First-principles data

MgSiO3 post-perovskite (space group Cmcm), substitutional palladium on the magnesium site (PdMg), 1 in 12
functional: r2SCAN meta-GGA
energy of substitution: 7.0 eV

D022 VPt3, substitutional lithium on the platinum site (Li(Pt)) (site 2 of 2), 1 in 24
functional: r²SCAN+D3(BJ)
remark: doubtful: it includes the strain energy of another functional's geometry
energy of substitution: -0.1 eV

Ta2Nb2MoSe10 (space group Cm), substitutional antimony on the selenium site (SbSe) (site 8 of 10), 1 in 30
functional: HSE06+D3(BJ)
remark: doubtful: the cells may differ in a second way, such as a distortion that only some of them made, so their differences needn't come from the stated change
energy of substitution: 1.8 eV

HfZr2TaS8 (space group C2/m), substitutional bismuth on the sulfur site (BiS) (site 3 of 4), 1 in 16
functional: rev-vdW-DF2
remark: doubtful: it includes the strain energy of another functional's geometry
energy of substitution: 3.2 eV

NbW7 (space group P4/mmm), Cr substituting for Nb, 1 in 4
functional: r²SCAN+rVV10
energy of substitution: 1.0 eV

Ga2Te5 (space group I4/m), substitutional copper on the tellurium site (CuTe) (4-fold site), 1 in 20
functional: DFT-LDA
remark: doubtful: it includes the strain energy of another functional's geometry
energy of substitution: 0.9 eV

CaPt4Si2 (space group P4_2/mnm), substitutional sodium on the calcium site (NaCa), 1 in 4
functional: DFT (PBEsol)
energy of substitution: 1.7 eV

fluorite-type NiSi2, substitutional magnesium on the silicon site (MgSi), 1 in 32
functional: optB88-vdW
remark: doubtful: it includes the strain energy of another functional's geometry
energy of substitution: -0.9 eV